{"compound": "ZrV2WN2", "space_group": "Pmma", "method": "RPA@r2SCAN", "energy per atom referenced to the P4mm atomic arrangement [meV atom⁻¹]": -57.27}
{"compound": "Sr2Ag2SeTeF2", "space_group": "Cmm2", "method": "r2SCANh", "remark": "doubtful: it includes the strain energy of another functional's geometry", "energy per atom referenced to the P4mm atomic arrangement [meV atom⁻¹]": 2.241}
{"compound": "Na2Bi2O2SSe", "space_group": "Cmm2", "system": "Cmm2 order", "method": "M06-SX", "remark": "doubtful: it includes the strain energy of another functional's geometry", "energy per atom referenced to the P4mm atomic arrangement [meV atom⁻¹]": 1.465}
{"compound": "LuScNb2Si2", "space_group": "Ima2", "method": "OFR2", "remark": "doubtful: it includes the strain energy of another functional's geometry", "energy per atom referenced to the P4mm atomic arrangement [meV atom⁻¹]": -3.919}
{"compound": "Ti3RuCoCu", "space_group": "I4/mmm", "system": "I4/mmm chemical order, 80% hetero-pairs", "method": "DFT-r2SCAN", "remark": "doubtful: it includes the strain energy of another functional's geometry", "energy per atom referenced to the P4mm atomic arrangement [meV atom⁻¹]": -26.96}
{"compound": "MnCo2Al2Ga2", "space_group": "F222", "method": "DFT (LDA)", "remark": "doubtful: it includes the strain energy of another functional's geometry", "energy per atom referenced to the P4mm atomic arrangement [meV atom⁻¹]": -1.442}
{"compound": "Ca2AlGaN2", "space_group": "Ima2", "method": "DFT-r2SCAN", "energy per atom referenced to the P4mm atomic arrangement [meV atom⁻¹]": 5.525}
{"compound": "Cs2Ca2PAs", "space_group": "I-4m2", "method": "BEEF-vdW", "remark": "doubtful: it includes the strain energy of another functional's geometry", "energy per atom referenced to the P4mm atomic arrangement [meV atom⁻¹]": -0.744}
{"compound": "Re2AlGaSi2", "space_group": "Pmma", "method": "PET-OMAD-S (machine-learned potential)", "energy per atom referenced to the P4mm atomic arrangement [meV atom⁻¹]": 7.760}
{"compound": "MgTaPtAu", "space_group": "I-4m2", "method": "DFT (LDA)", "remark": "doubtful: it includes the strain energy of another functional's geometry", "energy per atom referenced to the P4mm atomic arrangement [meV atom⁻¹]": 10.57}
{"compound": "K2Mg2SbBi", "space_group": "I-4m2", "method": "optPBE-vdW", "remark": "doubtful: it includes the strain energy of another functional's geometry", "energy per atom referenced to the P4mm atomic arrangement [meV atom⁻¹]": -0.319}
{"compound": "Sc2YAlN4", "space_group": "Cmm2", "method": "BLYP", "remark": "doubtful: it includes the strain energy of another functional's geometry", "energy per atom referenced to the P4mm atomic arrangement [meV atom⁻¹]": -32.45}